{"compound": "GeNa3NiSr", "space_group": "P-3m1, #164", "method": "r2SCAN, from the optical spectrum", "conduction-electron plasma energy [eV]": 3.70}
{"compound": "Br3H2NZn2", "space_group": "Pc, #7", "method": "r²SCAN", "high-frequency dielectric constant": 3.40}